Computed values

| Crystal | Space group | Case | Method | Free-carrier plasma energy [eV] |
|---|---|---|---|---|
| Pt3Bi4Te2 | P31m | - | r2SCAN, from the optical spectrum | 4.86 |
| Co2ZnSi | P4/mmm | wavelength: 555, thickness: 200 | PBEsol, from the optical spectrum | 4.48 |